1. IrLaO₆Sb (space group P312, No. 149), F(O) defect, 1 in every 18 substituted: DFT-r2SCAN cell length a 5.304 angstrom, c-axis length 5.170 angstrom, ⟨d_NN⟩ (dopant site, 2-fold coordination) 2.154 angstrom, relative change in volume per atom 0.558 %
2. Cu₂GeS₃ (space group Cm, No. 8), Ru(Ge) defect, 1 in every 5 substituted: DFT-r2SCAN cell length a 6.453 angstrom, unit cell dimension b 11.07 angstrom, c-axis length 3.744 angstrom, ⟨d_NN⟩ (dopant site, 4-fold coordination) 2.245 angstrom, relative change in volume per atom -0.798 %
3. CoNi₆Pt (space group P4/mmm, No. 123): DFT-PBEsol cell length a 3.545 angstrom, c-axis length 7.033 angstrom
4. Mg2Zn2STe3 (space group Pm), P substituting for S, 1 in 4: DFT-r2SCAN cell length a 7.082 angstrom, unit cell dimension b 4.256 angstrom, c-axis length 7.553 angstrom, ⟨d_NN⟩ (dopant site, 4-fold coordination) 2.390 angstrom, relative change in volume per atom 0.096 %
5. As₄Ga₃In₃P₂ (space group P1, No. 1), Se(As) defect (site 3 of 4), 1 in every 8 substituted: DFT-r2SCAN cell length a 4.143 angstrom, unit cell dimension b 7.181 angstrom, c-axis length 10.93 angstrom, ⟨d_NN⟩ (dopant site, 4-fold coordination) 2.686 angstrom, relative change in volume per atom 1.660 %
6. Bi₃Te₄, I(Te) defect (6-fold site) in a sheet, I doping level: 25%: DFT-r2SCAN cell length a 4.710 angstrom, thickness between the outermost atoms 10.65 angstrom, ⟨d_NN⟩ (dopant site, 6-fold coordination) 3.481 angstrom, per-atom area change ΔA/A_0 6.382 %
7. Mo₂Nb (space group P-3m1, No. 164): DFT-r2SCAN cell length a 4.514 angstrom, c-axis length 5.559 angstrom, crystallographic density D_x 9.641 g/cc, avg. NN distance r_NN 2.763 angstrom, closest atom–atom distance 2.761 angstrom
8. Ag₃Pt (space group Pm-3m, No. 221), Lu(Pt) defect, 1 in every 8 substituted: DFT-r2SCAN cell length a 4.078 angstrom, ⟨d_NN⟩ (dopant site, 12-fold coordination) 2.936 angstrom, relative change in volume per atom 1.768 %
9. Ir2PtNiAl4 (space group P4mm): DFT-r2SCAN cell length a 2.949 angstrom, c-axis length 12.20 angstrom
10. AuIn2 (space group Fm-3m), V substituting for Au, 1 in 8: DFT-r2SCAN cell length a 6.576 angstrom, ⟨d_NN⟩ (dopant site, 8-fold coordination) 2.831 angstrom, relative change in volume per atom 0.103 %
11. NbV₄W₅ (space group P4/mmm, No. 123): DFT-r2SCAN cell length a 3.102 angstrom, c-axis length 15.48 angstrom, crystallographic density D_x 13.55 g/cc, avg. NN distance r_NN 2.672 angstrom, closest atom–atom distance 2.659 angstrom
12. LaNi₂ScSn₂ (space group P-3m1, No. 164), As(Sn) defect, As doping level: 25%: DFT-r2SCAN cell length a 4.367 angstrom, c-axis length 7.328 angstrom, ⟨d_NN⟩ (dopant site, 10-fold coordination) 2.854 angstrom, relative change in volume per atom -3.677 %
13. ZrV2O7 (space group Pa-3): DFT-r2SCAN cell length a 8.927 angstrom [measured: a = 8.773 Å (cubic, ceramic, 300 K, XRD Rietveld refinement)]
14. infinite-layer CaCuO₂, Sn(Cu) defect, Sn doping level: 8.33%: DFT-r2SCAN cell length a 3.875 angstrom, c-axis length 3.159 angstrom, ⟨d_NN⟩ (dopant site, 4-fold coordination) 2.017 angstrom, relative change in volume per atom 2.046 %
15. VIr2Al8 (space group Immm), Si substituting for Al (next to 7 Al, 3 Ir and 1 V), 1 in 32: DFT-r2SCAN cell length a 3.969 angstrom, unit cell dimension b 7.426 angstrom, c-axis length 11.10 angstrom, ⟨d_NN⟩ (dopant site, 11-fold coordination) 2.703 angstrom, relative change in volume per atom -0.398 %
16. Cs₂F₅MoO, (100) film, approx. thickness: 10 Å, orientation: {110} (parent cubic basis): DFT-PBEsol cell length a 6.440 angstrom, unit cell dimension b 9.043 angstrom, avg. NN distance r_NN 2.150 angstrom, thickness between the outermost atoms 9.021 angstrom
17. Al₅Cu₇Zr (space group C2, No. 5): DFT-r2SCAN cell length a 9.770 angstrom, unit cell dimension b 8.525 angstrom, c-axis length 4.879 angstrom
18. LaPtSn (space group P31m, No. 157): DFT-r2SCAN cell length a 7.693 angstrom, c-axis length 4.200 angstrom
19. Al₂As₃B₃Sb₂ (space group C2, No. 5): DFT-r2SCAN cell length a 5.276 angstrom, unit cell dimension b 27.55 angstrom, c-axis length 3.707 angstrom
20. stannite-type Cu₂GeSe₄Zn, Ta(Cu) defect, 1 in every 8 substituted: DFT-r2SCAN cell length a 5.643 angstrom, c-axis length 11.39 angstrom, ⟨d_NN⟩ (dopant site, 4-fold coordination) 2.446 angstrom, relative change in volume per atom 4.137 %
21. MgO₄Se (space group I-4, No. 82): DFT-r2SCAN cell length a 5.369 angstrom, c-axis length 7.708 angstrom
22. GaSb₂Ti₃Zr₃ (space group P-62m, No. 189): DFT-r2SCAN cell length a 7.253 angstrom, c-axis length 3.935 angstrom
23. SSe₃SnTa (space group P3m1, No. 156): r2SCAN+D3(BJ) cell length a 3.631 angstrom, c-axis length 12.30 angstrom
24. NScZr (space group P3m1, No. 156): DFT-r2SCAN cell length a 3.249 angstrom, c-axis length 5.346 angstrom